compound  space group  system  functional  remark  result  expt.
Pd2K4H6BrCl  Imm2  -  PBEsol  -  K2PdH3Cl–K2PdH3Br mixing energy (Amm2 endmembers as reference) 0.883 meV/atom  -
Cu4Pd5V  P4/mmm  -  PBEsol  without LO-TO splitting  highest optical phonon frequency at Γ 251 cm^-1  -
BaSrCdPBi  Cmc2_1  (010) facet, 17.0-Å-thick slab  r2SCAN  -  surface energy per unit area 0.82 J/m2  -
In4S3Se3  C2  (100) facet, 4.9-Å-thick slab  r2SCAN  -  surface energy per unit area 0.36 J/m2  -
CuPt5  P4/mmm  neutral carbon at an interstitial site (C(i)), 24 atoms per supercell  HSE06  -  density of electronic states g(E) within roughly 0.4 eV on either side of the Fermi level 0.828 states/eV per atom  -
Pd3Se2  R32  (0001) surface, 7.8 Å film  PBEsol  -  surface energy per unit area 1.17 J/m2  -
Ru2TaTi3  P4/mmm  neutral titanium vacancy (V(Ti)) (8-fold site), vs. pure elements, 24 atoms/cell  HSE06  doubtful: it includes the strain energy of another functional's geometry  defect formation energy 4.63 eV  -
TaV2Fe3  P4/mmm  -  r2SCAN-L  -  density of electronic states g(E) within roughly 0.4 eV on either side of the Fermi level 1.014 states/eV per atom  -
BiZr2As  P6_3/mmc  cadmium at the bismuth position (Cd(Bi)), site fraction 1/8  HSE06  -  substitution energy 1.93 eV  -
Ni2TeSe3  R-3m  -  r2SCAN+rVV10  -  E_f -0.28 eV atom⁻¹  -
HfTa3C2As2  P3m1  (11-20) surface, 8.3 Å film  HSE06  -  calculated band-gap energy 0.00 eV  -
magnesium diiodide  P3m1  isolated sheet, 1-layer  HSEsol  -  calculated band-gap energy 4.56 eV  -
CdS  P42/mnm  -  HSE06  -  calculated minimum direct band gap 2.322 eV  CdS (wurtzite, P63mc): band gap = 2.45 eV (direct)
Zn2HgS3  P3m1  -  Stillinger-Weber (force field)  -  bulk modulus 86 GPa  -
Heusler GaMnCo2  -  -  HSEsol  -  density of electronic states g(E) within roughly 0.4 eV on either side of the Fermi level 0.590 states/eV per atom; spin polarization around the Fermi energy -49.56 %; max. atomic spin moment m_s 3.571 μ_B  ordered moment = 3 μB (L21, for Mn)
InLuO3  Pnma  (100) facet, 11.4-Å-thick slab  HSE06  -  average distance from each atom to its closest neighbor 2.110 angstrom; vertical distance between the film's topmost and bottommost nuclei 10.12 angstrom; minimum atomic pair distance r_min 2.063 angstrom  -
Pt2Ti  Immm  (010) facet, 11.3-Å-thick slab  PBEsol  -  calculated band-gap energy 0.00 eV  -
Bi3PtNi  P2_1/m  -  PBEsol  -  bulk modulus 78 GPa  -
ZnBeTe2  Cm  indium at the zinc position (In(Zn)) (site 2 of 2), site fraction 1/8  SevenNet-0+D3(BJ) (machine-learned potential)  -  substitution energy 0.21 eV  -
MoW5Ta2N8  P1  neutral nitrogen vacancy (V(N)) (site 3 of 8), vs. pure elements, 32 atoms/cell  MACE-MPA-0 (machine-learned potential)  -  defect formation energy 1.31 eV  -
Pt3NiO8  R-3m  sheet, 1 layer  PBEsol+DMFT  -  largest long-lived d-shell local moment in the paramagnetic state 0.153 μ_B; max. d-shell μ_inst 1.226 μ_B  -
LaRh  P21/m  -  LDA  -  density of electronic states g(E) within roughly 0.4 eV on either side of the Fermi level 0.514 states/eV per atom  -
ScGeSe3  Cmc2_1  isolated sheet, 1-layer  HSEsol  -  density of electronic states g(E) within roughly 0.2 eV on either side of the Fermi level 0.189 states/eV per atom  -
In2AgAu9  P4/mmm  palladium at the gold position (Pd(Au)) (site 2 of 4), site fraction 1/18  r2SCAN  -  density of electronic states g(E) within roughly 0.4 eV on either side of the Fermi level 0.296 states/eV per atom  -
W2Si  Fddd  -  r2SCAN  -  cell length a 4.861 angstrom; unit cell dimension b 8.457 angstrom; unit cell dimension c 16.82 angstrom  -
KHBrI  Pm  Cl substituting for I, 1 in 8  rVV10  doubtful: it includes the strain energy of another functional's geometry  substitution energy -0.76 eV  -
Si3C  P-3m1  neutral C-on-Si antisite (next to 3 C), 32-atom cell  r2SCAN-L  -  density of electronic states g(E) within roughly 0.4 eV on either side of the Fermi level 0.158 states/eV per atom  -
NbTi3Zr2N6  P3m1  tin at the zirconium position (Sn(Zr)) (site 1 of 2), site fraction 1/8  PBEsol  -  substitution energy 6.32 eV  -
Ga8PtNiIr2Sr4  Cm  -  PET-OMat-S (machine-learned potential)  -  G_VRH 23.27 GPa; isotropic Young's modulus in the Voigt–Reuss–Hill (VRH) scheme 61.72 GPa; highest phonon frequency at q = 0 for the cell used in the calculation 205.5 cm^-1; Sr2IrPtGa4–Sr2IrNiGa4 mixing energy (Amm2 endmembers as reference) 0.727 meV/atom; Hill-averaged Poisson ratio 0.326; aggregate compressional wave velocity V_P 3.482 km s⁻¹  -
Ta2VMn2Co  Cmcm  -  rSCAN  doubtful: it includes the strain energy of another functional's geometry  E_f -0.07 eV atom⁻¹  -
AgYMg  P-62m  -  WC  -  calculated band-gap energy 0.00 eV  -
GaSe2  P-1  sheet, 4 layers  HSE06+D3  -  cleaving energy 0.22 J/m2  -